Calculated properties

At the r2SCAN molecular dynamics level, the recoil ejection of Br from the surface of pristine Cu(110) after an uptake of 5.6 Br atoms nm⁻² (Br knocked outward at 0° to the surface normal, no atom higher, 2 Br-Cu bonds to the substrate, 0.72 nm² supercell at 0 K) (remark: this method missed its lab check on differences between elements' cohesive energies; may be off, as the trajectory didn't conserve energy well) shows a threshold energy for recoil ejection of 3.84 eV and an E_th(recoil)/E_removal(frozen atoms) of 1.14.
According to r2SCAN molecular dynamics, the recoil ejection of SiCl(OH) from the surface of a-SiO2 with OH (reconstructed) + 1.4 HCl nm⁻² (entire SiCl(OH) fragment knocked perpendicularly away from the surface, initially held by 2 Si–O bonds with its Si atom 2.65 Å lower than the highest atom, lateral cell area 1.45 nm², 0 K) (remark: not checked against measurements; may be off, as the trajectory didn't conserve energy well; a learned potential made the glass; the threshold for a recoil of one of its atoms alone could be quite different) has a threshold recoil energy at which the Si leaves as SiClO(OH) of 17.4 eV.
At the r2SCAN molecular dynamics level, the recoil ejection of W from the surface of W(100) without adsorbates (impulse to the outermost W atom at 25° from the outward normal along a random open azimuth, 9 W–W bonds to the surface, 0.80 nm² surface cell at 0 K) (remark: this method missed its lab check on differences between elements' cohesive energies; r2SCAN probably overstates the slab's magnetism; the free atom's calculated spin isn't the real one's; a weaker kick sends it skimming sideways, and might free it in the end) shows a threshold energy for recoil ejection of 13.2 eV and an E_th(recoil)/E_removal(frozen atoms) of 1.69.
At the r2SCAN molecular dynamics level, the recoil ejection of AsS from the surface of GaAs(100)-(2×2), ending in As-S pairs (kick along the outward normal to the group AsS as a whole with ligands that it shared with its neighbours, which has 2 As-Ga and 2 S-Ga bonds to the surface and whose As is outermost, 1.28 nm² cell at 0 K) (remark: not checked against measurements; the threshold for a recoil of one of its atoms alone could be quite different) shows a threshold energy for recoil ejection of 7.40 eV and an E_th(recoil)/E_removal(frozen atoms) of 1.05.